DFT results

Crystal & Space group & System & Method & Remark & Result \\
\hline
reaction Co(EtCp)2* → Co(cyclo[C(CHCH3)CHCHCHCH])(EtCp)* + H* on Co/Si-terminated CoSi2(110) & - & - & harmonic transition-state theory on optB88-vdW//rev-vdW-DF2 & the same calculation in rev-vdW-DF2 missed its lab check on barriers & log10 of the forward rate constant in s⁻¹ (200 °C) 2.7; log10 of the forward rate constant in s⁻¹ (300 °C) 4.4; log10 of the forward rate constant in s⁻¹ (400 °C) 5.6; log10 of the backward rate constant in s⁻¹ (300 °C, per site at unit coverages) 7.5; log10 of the reaction probability per collision from the gas (300 °C) 0.0 \\
amorphous indium-gallium oxide (1:2 In:Ga) & - & Ga atom (bonded to 4 O at 1.80 to 1.87 Å) (the lower in coupling of 2 such), undefected host, quenched structure no. 8 & HSE06 on r2SCAN geometries & such values missed their lab check; a learned potential made the glass & quadrupole coupling C_Q of ⁷¹Ga 13.9 MHz \\
conversion of adsorbed HfNI$_{3}$ and adsorbed hydrogen into adsorbed HfNI$_{2}$ and adsorbed HI on Hf/N-terminated HfN(100) & - & - & rev-vdW-DF2 & this method missed its lab check; freeing the products takes more than this barrier; a much lower path may exist; the path's real top is probably higher; only an estimate, as no saddle converged; a reactant or product has no intact minimum & activation barrier from the separately adsorbed reactants 2.43 eV \\
amorphous Ga-Zn oxide (Ga:Zn = 1:1) & - & O atom (bonded to 1 Ga and 2 Zn; 3.83 Å from the defect) at interstitial H (charge +1; as a hydroxyl; nearest metals Zn at 2.5 Å, Ga at 2.5 Å, Zn at 2.5 Å, Zn at 2.6 Å and Ga at 2.8 Å) & DFT (r2SCAN) & not checked against measurements; a learned potential made the glass; includes a lasting rearrangement of the glass; without the cell's charged background, about 0.2 eV higher per unit of positive charge; with the core hole its sign may differ & initial-state O 1s binding-energy shift (relative to its element's mean in the defect-free film) -0.14 eV; initial-state O 1s binding-energy shift (relative to the same atom without the defect) -0.07 eV \\
gas-phase protonolysis TS for GeH$_{4}$ + PH$_{3}$ → GeH$_{3}$PH$_{2}$ + H$_{2}$ & - & singlet pathway & ωB97X-D3(BJ) & - & Ge-H distance (breaking bond) 1.89 Å; Ge-H Mayer bond order (breaking bond) 0.43; H-P distance (breaking bond) 1.59 Å; H-P Mayer bond order (breaking bond) 0.64; Ge-P distance (forming bond) 2.54 Å; Ge-P Mayer bond order (forming bond) 0.71 \\
Nb on Zr's site in amorphous Zr41Si11N48 & - & mean over sites & RPBE on r2SCAN geometries & not checked against measurements; a learned potential made the glass & substitution energy (against bulk Nb and bulk Zr) 1.16 eV \\
dissociation of adsorbed Ni(CH$_{3}$N(CH$_{3}$)CH$_{2}$CHN(CH$_{3}$)CH$_{3}$)Cl$_{2}$ into adsorbed NiCl$_{2}$ and adsorbed CH$_{3}$N(CH$_{3}$)CH$_{2}$CHN(CH$_{3}$)CH$_{3}$ on Ni(111) & - & - & harmonic transition-state theory on r2SCAN+rVV10//rev-vdW-DF2 & the same calculation in rev-vdW-DF2 missed its lab check on barriers; the barrier may be far too high, as the path may not begin at the reactant's lowest pose & log10 of the forward rate constant in s⁻¹ (200 °C) 2.5; log10 of the forward rate constant in s⁻¹ (300 °C) 4.3; log10 of the forward rate constant in s⁻¹ (400 °C) 5.6; log10 of the backward rate constant in s⁻¹ (300 °C, per site at unit coverages) 5.6 \\
diffusion of the pair of substitutional P and a vacancy on Al sites along the Σ5 (310)[001] symmetric tilt grain boundary in CsCl-type RhAl & - & - & DFT (r2SCAN) & not checked against measurements & segregation energy from the same defect in bulk RhAl (negative if bound) -1.50 eV \\
CH$_{3}$CH$_{2}$OH* → CH$_{3}$CH$_{2}$O* + H* on Mo(110) precovered with 8.9 Cl/nm² & - & surface cell area 1.12 nm² & optB88-vdW//rev-vdW-DF2 & the same calculation in rev-vdW-DF2 missed its lab check on clean surfaces' barriers; it binds differently on the clean surface & energy of the transition state less that on the clean surface, both relative to the gas 1.19 eV \\
perovskite-type SrHfO$_{3}$ in which tin replaces 6 of the hafnium atoms in 8 formula units & - & single quasirandom supercell, fully relaxed at zero pressure, P-1 phase, pseudocubic lattice parameters a ≤ b ≤ c & DFT (LDA) & not checked against measurements & lattice constant a 4.006 Å; lattice constant b 4.014 Å; lattice constant c 4.021 Å; volume per formula unit 64.66 Å³; mean bond angle at the anions that join octahedra 156.1 degrees; largest deviation of a cell angle from 90° 0.3 degrees \\
tetrakis(dimethylamino)tin (TDMASn) adsorbed on the bare Ta(110) surface & - & coverage 0.81 per nm², reacted: split into SnC6H18N3 (on Ta), C2H4N (on Ta) and 2 × H (on Ta), 1 Sn-N and 2 C-H bonds opened & r2SCAN+rVV10 & this method missed its lab check & reactive adsorption energy from the gas (negative if exothermic) -8.42 eV \\
clean In$_{0.5}$Ga$_{0.5}$As(110) slab & - & surface As atom (bonded to 2 Ga and In, and to Cl of the adsorbate; 0.6 Å below the adsorbate-free surface's top heavy atom) beside reacted Cl2 (split into Cl (on In) and Cl (on As)), surface coverage 0.69 nm⁻² & PBEsol ΔSCF on r2SCAN+rVV10 geometries & its lab check passed, but had no case like this; the alloy is an ordered stand-in; its calibration, in a metal, may not carry over; other products may be lower & core-level As 3d5/2 binding energy (from the vacuum level of the adsorbate-free surface, calibrated to one measured line) 46.64 eV \\
Si(100)-(2×1) with a monolayer of hydrogen (one H on every dimerized Si) & - & reaction Si-H* + Ta(NMe2)5 → Si-NMe2* + TaH(NMe2)4 (ligand's swap with surface hydrogen), 1.18 nm² supercell & RPBE//r2SCAN+rVV10 & not checked against measurements & activation barrier (from the adsorbed state) 1.84 eV; transition-state energy (relative to the separated reactants) 2.46 eV; reverse barrier (from the adsorbed products) 0.07 eV; overall barrier (largest rise from any state to a later one, desorption included) 2.46 eV \\
(111) surface of SrF$_{2}$ & - & reaction Sr* + 2 F* + HI(g) → Sr vacancy + SrFI(g) + HF(g) at a top Sr atom (originally bonded to 7 F), 1.29 nm² surface cell & ωB97M-V//r2SCAN+rVV10 & r2SCAN+rVV10 missed its lab check on which materials etch & overall reaction energy per atom removed 6.36 eV \\
(101)-oriented alpha-cristobalite SiO$_{2}$ with 4.9 Q3 Si-OH surface sites per nm² & - & band of the rock of CH2 bonded to C and Si (mixed with the antisymmetric Si-O stretch of O bonded to C and Si; one mode per cell) at the reacting site after the step O-H* + Si(nPr)(OMe)3 → O-Si(nPr)(OMe)2* + MeOH, cell area 1.6 nm² & DFT-PBEsol & not checked against measurements; the product may have lower forms; less sure, as it couples to atoms that were held & infrared intensity (per cell, field normal to the surface) 0.3 km/mol \\
Si$_{3}$H$_{8}$(ads) → SiH$_{3}$SiH$_{2}$(ads) + SiH$_{3}$(ads) on Si-terminated WSi$_{2}$(112) (tetragonal phase) precovered with 8.0×10¹⁴ Cl atoms/cm² & - & surface cell area 1.24 nm² & harmonic transition-state theory on rev-vdW-DF2 & this method missed its lab check on clean surfaces' barriers; the surface itself rearranges; the layer rearranges into a lower form than its reference; the layer has a lower arrangement that the search missed; counts from the reactant's rearranged layer; the top may be too high, as its layer is in a higher form than the reactant's; may include a further rebuilding of the surface & log10 of the forward rate constant in s⁻¹ (200 °C) -11.9; log10 of the forward rate constant in s⁻¹ (300 °C) -8.0; log10 of the forward rate constant in s⁻¹ (400 °C) -5.3 \\
the gas-phase reaction WF6 + Si(OH)(OSiH3)3 → W(OH)F5 + SiF(OSiH3)3 & - & second reactant: a molecular model of a lone silanol; surface modeled: silica & PW6B95-D3(BJ)//ωB97X-D3(BJ) & not checked against measurements & reaction enthalpy at 298 K -27.3 kJ/mol \\
the reaction IrCl3* → IrCl2* + Cl* on Ir(111) precovered with 7.8 Si per nm² & - & 1.03 nm² cell & harmonic transition-state theory on r2SCAN+rVV10//rev-vdW-DF2 & the same calculation in rev-vdW-DF2 missed its lab check on clean surfaces' barriers; the surface itself rearranges; a pose with a barely broken bond is lower; an adsorbed state may be short-lived; it may split as it lands; may be too fast, as any rise to the separated fragments isn't counted & log10 of the forward rate constant in s⁻¹ (200 °C) 11.7; log10 of the forward rate constant in s⁻¹ (300 °C) 11.9; log10 of the forward rate constant in s⁻¹ (400 °C) 12.0 \\
bare Si0.5Ge0.5(100), with buckled dimers (p(2×2)) & - & C atom (in C4H10AlO; bonded to H, O and 2 C) of reacted AlMe2(OiPr) (split into C4H10AlO (on Ge and Si) and CH3 (on Si)), coverage 0.82 per nm² & r2SCAN on r2SCAN+rVV10 geometries & one random arrangement of the alloy; other products may be lower; less sure, as electrons probably drifted into a level that the hole pulls down & Bader charge of C (with the core hole, counting its charge) -0.64 e; adsorbate's gain of Bader electrons with the core hole (which overstates the charge transfer) 0.28 \\
AlSb & F-43m & O on Sb's site at the Al core of the 90° Shockley partial, Burgers vector 1/6⟨112⟩, line along ⟨110⟩, glide plane (111), core structure: glide set, with the double-period reconstruction, one defect per 17.5 Å of line & DFT (r2SCAN) & not checked against measurements; includes the potential of a charged line, which depends on the cell & transition level above the bulk valence band (+1/-1, at the core) 0.73 eV \\
amorphous In-Ga-Zn-O (In:Ga:Zn = 3:1:1) & - & O atom (bonded to 1 In, 1 Ga and 1 Zn; 2.53 Å from the defect) at an O vacancy (charge +2; the missing O was bonded to 2 In and 1 Ga; nearest metals Ga at 1.7 Å, In at 2.1 Å, In at 2.3 Å, In at 3.2 Å and Ga at 3.3 Å) & DFT (r2SCAN) & such values missed their lab check; a learned potential made the glass & quadrupole coupling C_Q of ¹⁷O 4.94 MHz; field-gradient asymmetry η 0.17 \\
Si–Si bond breaking by HF attack on Si(OH)$_{3}$-SiF$_{3}$ in water (cluster model for Si) & - & 3 added explicit waters, c(etchant) = 1 mol/L, along the associative path & ωB97M-V/C-PCM//B3LYP-D4 & this method missed its lab check & Gibbs energy of the reactant complex relative to the separated reactants (25 °C) 18.8 kJ/mol; Gibbs energy of the first transition state relative to the separated reactants (Si-F forms and 2 H transfers, 25 °C) 44.0 kJ/mol; Gibbs energy of the first intermediate relative to the separated reactants (adduct, 25 °C) 21.0 kJ/mol; Gibbs energy of the second transition state relative to the separated reactants (Si-Si breaks, 25 °C) 47.0 kJ/mol; Gibbs energy of the second intermediate relative to the separated reactants (with the bond broken and a new group on the center, 25 °C) 13.2 kJ/mol; Gibbs energy of the product complex relative to the separated reactants (25 °C) -127.2 kJ/mol \\
uncovered (111) face of gold & - & surface Au atom (bonded to 2 H and 9 Au; 0.2 Å above the adsorbate-free surface's top heavy atom) beside the adsorbed product of the step H2 → H* + H* (H2 dissociates at a bond to H), surface coverage 0.86 nm⁻² & r2SCAN ΔSCF on r2SCAN+rVV10 geometries & the real surface's full reconstruction is left out; the product may have lower forms & core-level Au 4f7/2 binding energy (from the Fermi level, calibrated to one measured line) 83.98 eV; core-level Au 4f7/2 binding-energy shift (relative to the substrate's own line) 0.04 eV; initial-state part of the Au 4f7/2 shift (relative to the substrate's own line) 0.07 eV; final-state (screening) part of the Au 4f7/2 shift (relative to the substrate's own line) -0.03 eV \\
Ge(100)(2×1) with two H atoms per dimer (one on each Ge) & - & etch step (*Ge)2(*GeH)Ge• + ClF3(g) → (*Ge)2(*GeH)GeF + ClF2(g) (the dangling bond taking F from ClF3), 1.28 nm² surface cell & r2SCAN+rVV10 & a structure isn't fully relaxed & length of the new Ge-F bond in the product 1.77 Å \\
product adduct in the gas-phase ligand-exchange reaction of WO(CH$_{3}$)$_{3}$F with Al(CH$_{3}$)$_{3}$ to give WO(CH$_{3}$)$_{4}$ and Al(CH$_{3}$)$_{2}$F & - & multiplicity = 1 & ωB97X-D3(BJ) & - & W-F distance (bond that the reaction breaks) 2.25 Å; W-F Mayer bond order (bond that the reaction breaks) 0.25; Al-C distance (bond that the reaction breaks) 3.97 Å; Al-C Mayer bond order (bond that the reaction breaks) 0.00; W-C distance (bond that the reaction forms) 2.13 Å; W-C Mayer bond order (bond that the reaction forms) 1.13 \\
wurtzite AlN & P63mc & Au on Al's site, net spin 2 μB at charge +2 and 3 μB at charge +1 & DFT (r2SCAN) & one charge would lose its carrier to a band; this method missed its lab check & transition level above valence band (+2/+1) -0.30 eV; transition level below conduction band (+2/+1) 5.21 eV \\
4H-SiC & P63mc & Mg on Si's site next to P on Si's site, 4H polytype, charge +1, spin 1, on the quasi-cubic site of Si and the quasi-cubic site of Si, about C1 symmetry, nucleus: C with 3 Si at 1.85 to 1.87 Å and 1 Mg at 2.15 Å, with the most spin & PBEsol on HSE06 geometries & - & isotropic ¹³C hyperfine coupling a 12.7 MHz; axial ¹³C hyperfine coupling b (A∥ = a + 2b) 17.3 MHz; net spin on the atom (in its Voronoi cell) 0.379 electrons \\
a Si dangling bond (backed by three Si) near the interface of HfO2 on Si(001) & - & 0.7 Å into the Si from interface 2, the lower (001) face of Si against HfO2, total charge 0, reaction: Si-H + H′2 → Si-H′ + HH′ & RPBE & one path at one site in one model; the same calculation in HSE06 missed its lab check & forward barrier 1.78 eV; reverse barrier 1.36 eV; reaction energy (final less initial state) 0.42 eV \\
Si$_{3}$Ge in the P-4m2 structure with 6.25% substitution of Ge by Zn (7.5×10²⁰ cm⁻³) & - & non-SOC calculation, ordered alloy host at its undoped r2SCAN lattice constants, periodic neutral impurity array & LAK on r2SCAN geometries & not checked against measurements & number of free holes per dopant 2 \\
amorphous indium-zinc oxide (5:1 In:Zn) & - & In atom (bonded to 6 O at 2.06 to 2.45 Å), undefected host, quenched structure no. 5 & HSE06 on r2SCAN geometries & such values missed their lab check, which had only other elements; a learned potential made the glass & quadrupole coupling C_Q of ¹¹⁵In 329 MHz \\
vanadium-doped germanium (Fd-3m) with a substitutional dopant concentration of 3.4×10²⁰ cm⁻³ (0.781 at.%) & - & neutral dopants arranged periodically, fixed undoped r2SCAN cell, without spin-orbit interaction, E$_{c}$ evaluated at L & LAK on r2SCAN geometries & not checked against measurements & share of the conduction band edge on V 0.2 %; spin splitting of the conduction band edge (minority minus majority) 0.005 eV \\
a-SiCN:H with 21 at.% H (modeled as Si$_{46}$N$_{32}$C$_{26}$H$_{28}$) & - & reaction Si-H + HBr → Si-Br + H2 of one molecule with one Si-H bond, attack at a single representative 1.5 Å bond, on a four-coordinate Si with H at 1.50 Å and C at 1.82, 1.84 and 1.88 Å, departing H bound to 1 Si & r2SCAN+rVV10 & not checked against measurements; the glass is a bond-switching model; other bonds change too; this glass's gap and easiest reactions may be those of defects & energy of the molecule beside the bond before it reacts (relative to the free gas and the empty glass) 1.02 eV \\